Calculated properties

At the HSE06 level, tantalum incorporated on the gallium sublattice in cubic GaAs (defect charge +1, spin magnetic moment 1 μ_B) (remark: from a small supercell, whose images affect the defect strongly; rough, as its distortion may be an artifact of one k-point; the force constants are rough) shows a k_stretch(Ta–As) for the 4 nearest As atoms of 9.5 eV/Å².